We ran harmonic transition-state theory on r2SCAN+rVV10//rev-vdW-DF2 on the reaction NH* → H* + N* on Si-terminated ZrSi2(021) (axes c < a < b) (remark: the same calculation in rev-vdW-DF2 missed its lab check on barriers) and found that its log10 of the forward rate constant in s⁻¹ (200 °C) is -1.6, its log10 of the forward rate constant in s⁻¹ (300 °C) is 1.0, its log10 of the forward rate constant in s⁻¹ (400 °C) is 2.9 and its log10 of the backward rate constant in s⁻¹ (300 °C, per site at unit coverages) is 0.3.

We ran r2SCAN+rVV10 with HSE06 band edges on Co replacing In in cubic AlAs4In3 in P-43m (an ordered alloy, in the growth that favours it most, with chemical potentials relative to the elements of -0.22 eV for Co and -0.36 eV for In) (remark: not checked against measurements) and found that its formation energy with Fermi level at valence band top (charge +2) is 2.42 eV, its formation energy with Fermi level at valence band top (charge +1) is 2.01 eV, its formation energy with Fermi level at valence band top (charge -1) is 2.07 eV, its formation energy with Fermi level at valence band top (charge -2) is 3.77 eV and its formation energy with Fermi level in mid gap is 1.55 eV.

We ran DFT-r2SCAN on ZrSi2-type hafnium digermanide (r2SCAN structure, axes c < a < b) and found that its ballistic conductance per area (across the (001) plane) is 0.413 ×10¹⁵ S/m², its ballistic conductance per area (across the (100) plane) is 0.378 ×10¹⁵ S/m², its ballistic conductance per area (across the (010) plane) is 0.204 ×10¹⁵ S/m², its ballistic conductance per area (across the (110) plane) is 0.371 ×10¹⁵ S/m², its ballistic conductance per area (across the (101) plane) is 0.381 ×10¹⁵ S/m² and its ballistic conductance per area (across the (011) plane) is 0.406 ×10¹⁵ S/m².

We ran rev-vdW-DF2 on Al in place of one Si atom 5.4 Å below the Si-terminated C49-TiSi2(021) surface (axes a < c < b) (remark: the real surface would probably be partly covered by its own adatoms) and found that its height of Al above the clean surface's top atoms is -5.52 Å, its displacement of Al from the lattice site is 0.23 Å, its distance from Al to the nearest Si is 2.46 Å, its distance from Al to the nearest Ti is 2.61 Å, its Bader charge of Al is 0.64 e and its largest displacement of a host atom is 0.12 Å.

When an isolated system of one neutral aluminum atom and one neutral palladium atom (lowest electronic state found) is calculated with scalar-relativistic r2SCAN, the highest occupied orbital energy (0.2 Å apart) is -5.81 eV, the highest occupied orbital energy (0.25 Å apart) is -5.91 eV, the highest occupied orbital energy (0.3 Å apart) is -5.92 eV, the highest occupied orbital energy (0.35 Å apart) is -5.57 eV, the highest occupied orbital energy (0.4 Å apart) is -5.57 eV and the highest occupied orbital energy (0.45 Å apart) is -5.64 eV.

We ran HISS on V_O near the SiO2/Si(001) interface (1.3 Å into the amorphous SiO2 from interface 1, total charge +1, reaction: Si-H-Si → Si-Si + H on a nearby anion) (remark: one path at one site in one model; not checked against measurements) and found that its forward barrier is 2.51 eV.

When a substitutional Sb dopant in germanium (Ge) (charge +1, no free-carrier scattering) is calculated with HSE06 (partly with r2SCAN force constants) + T-matrix and Boltzmann transport (remark: the same calculation in r2SCAN missed its lab check on dopants that give free carriers), the lattice thermal conductivity at 300 K (1e17 defects/cm³) is 66.5 W/(m K), the lattice thermal conductivity at 300 K (1e18 defects/cm³) is 66.3 W/(m K), the lattice thermal conductivity at 300 K (1e19 defects/cm³) is 64.6 W/(m K), the lattice thermal conductivity at 300 K (1e20 defects/cm³) is 54.6 W/(m K) and the lattice thermal conductivity at 300 K (1e21 defects/cm³) is 32.5 W/(m K).

We ran r2SCAN+rVV10 on Be/O co-substituted zinc-blende AlN with cation-site Be and anion-site O fractions of 8.33% and 8.33% respectively (stress-free, one quasi-random Al44Be4N44O4 cell) and found that its effective coordination number of Al is 4.0, its mean bond length of Al is 1.881 Å, its effective coordination number of Be is 3.0, its mean bond length of Be is 1.715 Å, its effective coordination number of N is 3.9 and its mean bond length of N is 1.869 Å.

As measured, InN (P63mc) has a thermal conductivity of 1.2 W/(cm K). We ran HSE06 (partly with r2SCAN force constants) + Boltzmann transport (3- and 4-phonon and isotope scattering) on indium nitride (InN) (remark: only informally compared with measurements) and found that its lattice thermal conductivity at 300 K (perpendicular to c) is 130 W/(m K) and its lattice thermal conductivity at 300 K (along c) is 137 W/(m K).

When an extra Sn atom in organosilicate glass (SiCOH) whose bridges are one-quarter CH2 (charge 0, mean over cells' lowest sites) is calculated with DD-PBE0 on r2SCAN geometries (remark: not checked against measurements; the glass is a bond-switching model), the solution energy (against a free Sn atom) is -0.91 eV.

When tetragonal Pd5SeZn in P4/mmm (r2SCAN structure) is calculated with HSE06 + Boltzmann transport with a constant relaxation time (remark: the same calculation in r2SCAN missed its lab check on Hall coefficients for a constant mean free path; a component's sign depends on the scattering that is assumed), the ordinary weak-field Hall coefficient at 295 K (negative if electron-like) (field along a) is 7.07 ×10⁻¹⁰ m³/C, the ordinary weak-field Hall coefficient at 295 K (negative if electron-like) (field along c) is 3.31 ×10⁻¹⁰ m³/C and the ordinary weak-field Hall coefficient at 295 K (negative if electron-like) (averaged over directions) is 5.82 ×10⁻¹⁰ m³/C.

We ran r2SCAN+rVV10 on a 5-atom Sn cluster on Mo(110) (lowest flat-lying form) and found that its shortest Sn-Sn distance within the cluster is 2.99 Å, its shortest distance to a surface Mo atom is 2.74 Å, its net Bader charge on the cluster is -0.35 e, its net Hirshfeld spin moment on the cluster is 0.0 μB and its adhesion energy against the free cluster frozen in this shape (positive if bound) is 14.18 eV.

We ran RPBE ΔSCF on r2SCAN+rVV10 geometries on a Cl atom (in ClMoO2; bonded to Mo; accepting 2 H bonds from N) of the adsorbed product of the step N-H* + MoO2Cl2 → N-MoO2Cl* + HCl on NH-terminated TiN(111) (1 ML of NH on the sites of the next N layer) (coverage 1.08 per nm²) (remark: its lab check passed, but had no case like this; an idealized termination; the product may have lower forms) and found that its core-level Cl 2p3/2 binding energy (from the Fermi level, calibrated to one measured line) is 199.51 eV.

We ran DFT-HSE06 on an O vacancy near the interface of Hf0.5Zr0.5O2/SiO2 on Si(001) (1.8 Å into the amorphous Hf0.5Zr0.5O2 from interface 3, the second interface of SiO2 with Hf0.5Zr0.5O2, at a site bonded to 1 Hf + 1 Si) (remark: one site in one model; one charge is only metastable; not converged with the cell's size; this method missed its lab check) and found that its transition level above valence band of Si (+1/0) is -1.80 eV, its transition level below conduction band of Si (+1/0) is 2.92 eV, its transition level above valence band of amorphous Hf0.5Zr0.5O2 (+1/0) is 1.47 eV, its transition level below conduction band of amorphous Hf0.5Zr0.5O2 (+1/0) is 3.84 eV, its transition level above valence band of amorphous SiO2 (+1/0) is 2.06 eV and its transition level below conduction band of amorphous SiO2 (+1/0) is 5.41 eV.

We ran PBEsol + Landauer transport on S at the Σ3 (111)[1-10] symmetric tilt grain boundary (coherent twin) in fcc Ir (substituting for Ir, 3.12 solute atoms per nm²) (remark: the same calculation in r2SCAN missed its lab check on pure metals' clean boundaries; may not be converged) and found that its specific resistance added to the clean boundary's is 0.296 fΩ m², its specific resistance is 0.392 fΩ m², its mean electron reflection probability is 42.9 % and its Landauer conductance per area is 1.092 ×10¹⁵ S/m².

We ran ωB97M-V//PBE0-D3(BJ) on gaseous RuHF4 and found that its energy of the broken-symmetry doublet relative to the quartet is 50.2 kJ/mol.